Simulation summary

Task: estimate the DFT (PBEsol) result for a neutral rhodium-on-aluminum antisite defect (Rh_Al) (next to 8 Rh) in Rh₃CuAl₄ (Pmmm, #47) (32-atom supercell).
Answer: density of states within about 0.4 eV of the Fermi energy 0.451 states/eV per atom

Task: estimate the DFT (PBEsol) result for niobium replacing titanium (Nb_Ti) (next to 3 C) in Ti₅Al₂C₂N (R3̄m, #166) (1 out of 20).
Answer: density of states within about 0.4 eV of the Fermi energy 0.380 states/eV per atom

Task: estimate the DD-r²SCANH result for arsenic replacing gallium (As_Ga) in Ga₂S₂Te (I4₁md, #109) (1 out of 12).
Answer: calculated largest gap near E_F 2.779 eV and calculated occupied-unoccupied gap 2.779 eV

Task: estimate the HISS result for the (100) CaSc₂Zn₉ surface (C2/m, #12) (thickness t = 12.8 Å).
Answer: density of states within about 0.2 eV of the Fermi energy 0.397 states/eV per atom

Q: What does WC give for a neutral nitrogen vacancy (V_N) in Sc₂TiZnN (P4/mmm, #123) (30-atom supercell)?
A: The density of states within about 0.4 eV of the Fermi energy is 0.701 states/eV per atom.

Q: What does mBEEF give for the (110) ScNiSn surface (F4̄3m, #216) (thickness t = 10.8 Å)?
A: The work function φ is 3.97 eV.

Task: estimate the DFT (r2SCAN) result for the (100) surface of Zr2TiN (Immm) (8.2 Å film).
Answer: ⟨d_NN⟩ 2.115 angstrom, extent of the slab's atomic coordinates along the surface normal 6.638 angstrom and shortest interatomic distance 2.041 angstrom

Q: What does hybrid DFT (HSE06) give for the (101̄0) RhPt₂Zn surface (R3̄m, #166) (thickness t = 7.9 Å) (remark: doubtful: it includes the strain energy of another functional's geometry)?
A: The surface energy per unit area is 1.78 J m⁻².

Q: What does HLE16 give for the (112̄0) LaPbSbO₆ surface (P312, #149) (thickness t = 8.2 Å)?
A: The E_vac − E_VBM is 8.38 eV.

Task: estimate the DFT (PBEsol) result for the (100) Zr₃Ga₇ surface (C2/m, #12) (thickness t = 15.0 Å).
Answer: surface energy per unit area 1.55 J m⁻²

Task: estimate the DFT (r2SCAN) result for a neutral silicon-on-rhodium antisite defect (Si_Rh) (5-fold site) in MgRh₆Si₄ (P6̄m2, #187) (33-atom supercell).
Answer: density of states within about 0.4 eV of the Fermi energy 0.324 states/eV per atom

Q: What does HSEsol give for the (112̄0) Ca₄MgTe₅ surface (R3̄m, #166) (thickness t = 8.8 Å)?
A: The EA is 2.50 eV.